Computed values

Q: What does RPBE give for a single Ta adatom on bare TiN(100) (remark: the same calculation in r2SCAN+rVV10 missed its lab check on metal adatoms; the program warned about an electronic state)?
A: The adsorption energy relative to the free atom (negative = bound) is -3.415 eV.

Task: estimate the r²SCAN+rVV10 result for a single Cu adatom on Mo(110) with Cu in a quarter of its top layer (remark: this method missed its lab check on metal adatoms; the added element's arrangement is assumed).
Answer: adsorption energy relative to the free atom (negative = bound) -3.803 eV

Task: estimate the PBEsol result for Ru adatom (single) on Ru(0001), top layer Ru_3Au in composition (remark: the same calculation in r2SCAN+rVV10 missed its lab check on metal adatoms; the added element's arrangement is assumed).
Answer: adsorption energy relative to the free atom (negative = bound) -6.415 eV

Task: estimate the PBEsol result for a single Ru adatom on two layers of pseudomorphic Mo on W(110) (remark: the same calculation in r2SCAN+rVV10 missed its lab check on metal adatoms; the added element's arrangement is assumed).
Answer: adsorption energy relative to the free atom (negative = bound) -7.136 eV

Task: estimate the PBEsol result for a single Mn adatom on monolayer MoS2 (remark: the same calculation in r2SCAN+rVV10 missed its lab check on metal adatoms; functionals disagree on its spin).
Answer: adsorption energy relative to the free atom (negative = bound) -1.659 eV

Q: What does PBEsol give for Ir adatom (single) on Ir(111), top layer Ir_3In in composition (remark: the same calculation in r2SCAN+rVV10 missed its lab check on metal adatoms; the added element's arrangement is assumed)?
A: The adsorption energy relative to the free atom (negative = bound) is -6.135 eV.

Q: What does r²SCAN+rVV10 give for a single Co adatom on one layer of pseudomorphic Ru on Ta(110) (remark: this method missed its lab check on metal adatoms; it's partly embedded in the top layer; functionals disagree on its spin; the slab's magnetism may be an artefact; the clean slab's structure differs between functionals; the added element's arrangement is assumed)?
A: The adsorption energy relative to the free atom (negative = bound) is -4.394 eV.

Task: estimate the r²SCAN+rVV10 result for an isolated Ru adatom on Cu(100) covered with 0.25 ML of C (remark: this method missed its lab check on metal adatoms; the adatom is metastable, as it's lower once it enters or rearranges the surface; the added element's arrangement is assumed).
Answer: adsorption energy relative to the free atom (negative = bound) -4.532 eV

Q: What does r²SCAN+rVV10 give for an isolated Ag atom on H–Si(111) with one H bonded to every outermost Si atom (remark: this method missed its lab check on metal adatoms; may depend on the cell and k-mesh)?
A: The adsorption energy relative to the free atom (negative = bound) is -0.625 eV.

Q: What does RPBE give for a single Ru adatom on the Co(0001) surface whose outermost layer is one-quarter Sn (remark: the same calculation in r2SCAN+rVV10 missed its lab check on metal adatoms; the added element's arrangement is assumed)?
A: The adsorption energy relative to the free atom (negative = bound) is -4.251 eV.

Q: What does RPBE give for a single Rh adatom on bare θ-TaN(0001), ending in Ta (remark: the same calculation in r2SCAN+rVV10 missed its lab check on metal adatoms)?
A: The adsorption energy relative to the free atom (negative = bound) is -6.205 eV.

Q: What does RPBE give for Ru_1 on Ni(100) (remark: the same calculation in r2SCAN+rVV10 missed its lab check on metal adatoms)?
A: The adsorption energy relative to the free atom (negative = bound) is -4.523 eV.